First-principles data

crystal	symmetry	case	functional	remark	result
reaction Al(EtCp)Cl2* → Al(EtCp)Cl* + Cl* on Al/Ru-terminated RuAl(110)	-	-	rev-vdW-DF2	this method missed its lab check	saddle-point energy with respect to the gaseous reactant -3.04 eV
monoclinic ZrO2	P21/c	Nb on Zr's site next to Sr on Zr's site, charge -2, spin 1/2, about C1 symmetry, nucleus: Zr with 7 O at 1.99 to 2.31 Å, 3.92 Å from the atom with the most spin	DD-PBE0 on HSE06 geometries	not checked against measurements	⁹¹Zr quadrupole coupling constant C_Q -34.9 MHz
hydroxylated (-111)-oriented monoclinic HfO2 surface with 2.3 × 10¹⁴ terminal and 2.3 × 10¹⁴ bridging OH per cm²	-	band of the symmetric Hf-O stretch of OH bonded to two Hf (mixed with the symmetric Hf-O stretch of O bonded to two Hf; 3 modes per cell) at the reacting site before the step (O)2HfCl2* + H2O → (O)2HfCl(OH)* + HCl (earlier: HfCl4 binds at O-H and loses Cl as HCl, then the grafted group loses Cl as HCl to another O-H), supercell cross-section 1.3 nm²	r2SCAN+rVV10	-	bond length averaged over the stretching bonds 2.128 Å; Cartesian interatomic force constant along the bond 5.9 eV/Å²
HfN (hafnium(III) nitride)	Fm-3m	tin diffusing by the vacancy mechanism, Hf-site substitutional–vacancy pair, vacancy also on the Hf site	r2SCAN meta-GGA	not checked against measurements	binding energy of the solute–vacancy pair (positive values mean binding) 0.21 eV
Ru substituting for Rh at the coincidence interface of RhAl(110) with O-terminated α-quartz SiO2(0001)	-	one solute atom per 1.25 nm², matched at 10:6 surface cells, rotated by 0°, SiO2 strained by 0.9% and -1.1%	GGA-PBEsol	not checked against measurements; an idealized interface, with no sites tried inside the SiO2; the partner has distorted	segregation energy at the most stable site, relative to a substitutional site in bulk RhAl (negative = favorable segregation) 0.51 eV
amorphous Si3N4 substrate covered with NH2 at 4.3 per nm² and NH at 4.3 per nm²	-	etch step (*N)2(*NH)Si(OH) + H2O(g) → (*N)(*NH)Si(OH)2 + *NH (H2O breaking the Si-N back bond (to *N)), Si site with initial bond lengths Si-O 1.64 Å and Si-N 1.71, 1.79, 1.86 Å, breaking the 1.86 Å bond, 1.16 nm² cell	HSE06-D3(BJ)//r2SCAN+rVV10	one patch of a glass that a learned potential made; one site of one small amorphous model; the surface is metastable, as it has a lower form	computed band gap of the thin slab before the reaction step, including surface states 4.48 eV; HOMO level of the slab before the etch step (E_vac = 0) -5.36 eV; lowest unoccupied level of the slab relative to the vacuum level before reaction -0.88 eV; computed E_gap (thin slab, incl. surface states, TS) 4.39 eV
OH/H-terminated Si(100)-(2×1) (one of each per dimer, all OH on the same side of the dimer row)	-	reaction O-H* + O-AlMe(OiPr)* → (O)2Al(OiPr)* + CH4 (later ligand exchange; following O-H* + AlMe2(OiPr) → O-AlMe(OiPr)* + CH4; the grafted Al is bonded to one O and one OH of the surface), slab area 1.18 nm² per cell	HSE06-D3(BJ)//r2SCAN+rVV10 with a CCSD(T) cluster correction	not checked against measurements	ΔE_rxn (to separated products) -0.37 eV; energy change to the adsorbed products, before desorption -0.51 eV; desorption energy of the gaseous byproduct 0.14 eV
cubic yttrium sesquioxide	-	oxygen vacancy complexed with yttrium-site silicon, charge 0, spin 1/2, on the Y site with 6 O at a mean 2.28 Å, about C1 symmetry, nucleus: Y with 5 O at 2.17 to 2.33 Å, 3.95 Å from the atom with the most spin	r2SCAN on HSE06 geometries	this charge is never the stable one	spin density integrated over the atom's Voronoi cell 0.077 electrons
gaseous NbF5(thf)	-	name: pentafluoro(tetrahydrofuran)niobium	G0W0@ωB97X-D3(BJ)//ωB97X-D3(BJ)	not checked against measurements	E_B of occupied level 7 (numbered from the HOMO, degenerate levels grouped) 14.9 eV; E_B of occupied level 8 (numbered from the HOMO, degenerate levels grouped) 15.0 eV; E_B of occupied level 9 (numbered from the HOMO, degenerate levels grouped) 15.4 eV; E_B of occupied level 10 (numbered from the HOMO, degenerate levels grouped) 15.9 eV; E_B of occupied level 11 (numbered from the HOMO, degenerate levels grouped) 16.0 eV; E_B of occupied level 12 (numbered from the HOMO, degenerate levels grouped) 16.1 eV
zircon-type ZrSiO4	-	zirconium-site yttrium complexed with zirconium-site lanthanum, charge 0, spin 1, about C1 symmetry, nucleus: Y with 8 O at 2.20 to 2.62 Å, part of the defect, 6.04 Å from the atom with the most spin	r2SCAN on HSE06 geometries	the defect's images may have set the spin's place; the isotropic part lacks core polarization	⁸⁹Y Fermi contact coupling a_iso 2.44 MHz; anisotropic ⁸⁹Y hyperfine parameter b (A∥ = a + 2b) -0.93 MHz
Ge–Ge bond rupture on H₂O attack in aqueous medium (germanium represented by the cluster GeH2(GeH3)–GeH3)	-	direct mechanism in pure water, no adduct, 4 extra explicit H2O	B3LYP-D4/C-PCM	this method missed its lab check; ωB97M-V's barriers for Ge and SiGe are far above those from measured etch rates	increase in Gibbs energy at 25 °C across the pair of points setting the barrier in ωB97M-V 179.8 kJ mol⁻¹
Pca2₁ ZrO2 with La on 6.25% and Ta on 6.25% of the cation sites	-	(001) thin film, in-plane biaxial strain -2%, one Zr28La2Ta2O64 quasirandom supercell, homogeneous ferroelectric switching along the polar/spacer layer-exchange path	DFT-LDA	the same calculation in r2SCAN+rVV10 missed its lab check; real films switch at far lower fields	intrinsic coercive field for forward switching, from the steepest slope of the energy path 7.0 MV/cm; intrinsic coercive field for backward switching, from the steepest slope of the energy path 8.1 MV/cm
Ti3SiC2 (titanium carbosilicide)	P63/mmc	scandium diffusing by the vacancy mechanism, Si-site substitutional–vacancy pair, vacancy also on the Si site	PBEsol on r2SCAN geometries	not checked against measurements; activation energies built on it missed their lab check	barrier to migration parallel to the (001) plane 0.96 eV; energy of the highest solute–vacancy exchange transition state above the lowest-energy solute–vacancy pair 0.87 eV
6-atom Zn cluster on hydroxylated α-Al2O3(0001), with 15.3 bridging OH per nm²	-	lowest in energy among the flat-lying isomers	r2SCAN+rVV10	the flat form isn't level	closest Zn···Zn contact within the cluster 2.50 Å; shortest bond length to surface O 2.22 Å; net Bader charge of the cluster 0.13 e; net Hirshfeld spin moment of the cluster 0.0 μB; energy to detach the cluster from the support with its shape held frozen (positive if bound) 1.84 eV
amorphous In-Ga-Zn oxide (In:Ga:Zn = 3:1:2)	-	O atom (bonded to 1 In, 1 Ga and 1 Zn; 2.18 Å from the defect) at interstitial H (charge +1; as a hydroxyl; nearest metals Zn at 2.3 Å, Zn at 2.5 Å, Zn at 2.8 Å, Ga at 3.1 Å and Zn at 3.1 Å)	r2SCAN meta-GGA	such values missed their lab check; a learned potential made the glass	¹⁷O QCC (C_Q) 4.33 MHz; η (EFG) 0.39
zinc-blende gallium monophosphide	F-43m	phosphorus-site tellurium complexed with phosphorus-site oxygen, charge +1, spin 1/2, about C1 symmetry, nucleus: Te with 4 Ga at 2.63 to 2.67 Å, part of the defect, 4.43 Å from the atom with the most spin	r2SCAN on HSE06 geometries	this charge is never the stable one	spin density integrated over the atom's Voronoi cell 0.009 electrons
a-In–Ga–Zn–O with cation ratio In:Ga:Zn = 4:1:1	-	In atom (bonded to 6 O; 2.68 Å from the defect) at interstitial H (charge +1; as a hydroxyl; nearest metals In at 2.7 Å, Zn at 2.7 Å, Zn at 2.8 Å, In at 2.8 Å and In at 2.9 Å)	LAK on r2SCAN geometries	such values missed their lab check, which had only other elements; a learned potential made the glass	nuclear quadrupole interaction constant C_Q(¹¹⁵In) -160 MHz
AlSb	F-43m	interstitial Si, charge +2, no free-carrier scattering, 1e20 defects/cm³	PBEsol (partly with r2SCAN force constants) + T-matrix and Boltzmann transport	the same calculation in r2SCAN missed its lab check on dopants that give free carriers; the defect's scattering is probably a little low	lattice thermal conductivity at 300 K with defect scattering from force-constant changes only (defect mass neglected) 25.0 W/m-K
HfSiO4 (hafnium(IV) silicate)	I41/amd	silicon-site phosphorus complexed with silicon-site aluminum, -1 charge state, S = 1/2, symmetry close to C1	r2SCAN on HSE06 geometries	this charge is never the stable one	integrated spin density summed over all Al sites 0.00 electrons; integrated spin density summed over all Hf sites 0.05 electrons; integrated spin density summed over all O sites 0.47 electrons; integrated spin density summed over all P sites 0.48 electrons; integrated spin density summed over all Si sites 0.01 electrons
bilayer of BiTeBr (Te-Bi-Br from the bottom) midway between AbC AbC and AbC BcA stacking	-	stacking sequence read from the bottom up, capital letters denote anions	optB86b-vdW	not checked against measurements	ΔV (top vacuum − bottom vacuum) -1548.0 mV
amorphous SiO2 of ordinary density, built by bond switching	-	reaction Si-O + HBr → Si-Br + H-O of one molecule with one Si-O bond, at one 1.6 Å bond picked as typical, with the attacked Si bonded to 4 O, and the leaving O to 2 Si at an angle of 147° to the bond	r2SCAN+rVV10	the glass is a bond-switching model; the attacked bond doesn't fully break	zero-point vibrational energy correction to the reaction energy (isolated molecule and bare glass as reactants) 0.15 eV
BN	F-43m	interstitial H next to interstitial H, charge +1, spin 1/2, about C3v symmetry, nucleus: H with 1 B at 1.31 Å, part of the defect and with the most spin	DD-PBE0 on HSE06 geometries	this charge is never the stable one	isotropic hyperfine constant a of the ¹H nucleus 877 MHz; ¹H anisotropic hyperfine constant b (A∥ = a + 2b) 27.8 MHz; spin density integrated over the atom's Voronoi cell 0.334 electrons
a-In–Ga–Zn–O with cation ratio In:Ga:Zn = 2:1:3	-	O atom (neighbours Zn at 1.88 Å (which has 3 O), In at 2.07 Å (5 O), In at 2.15 Å (5 O), Zn at 2.22 Å (5 O)), quenched sample no. 3, free of defects	r2SCAN meta-GGA	not checked against measurements; a learned potential made the glass	initial-state O 1s core-level binding energy shift relative to the O average in the defect-free film 0.32 eV
a-Ga2O3	-	H atom (neighbours Ga at 1.69 Å (which has 3 O), Ga at 1.79 Å (3 O); nearest O at 2.66 and 2.82 Å) at an O vacancy holding one H (charge +1; as H on metal; the missing O was bonded to 3 Ga; nearest metals Ga at 1.7 Å, Ga at 1.9 Å, Ga at 2.8 Å, Ga at 2.9 Å and Ga at 3.2 Å)	r2SCAN meta-GGA	such values missed their lab check, which had only other elements; a learned potential made the glass	electric quadrupole coupling constant C_Q of the ²H nucleus 0.065 MHz; η (EFG) 0.37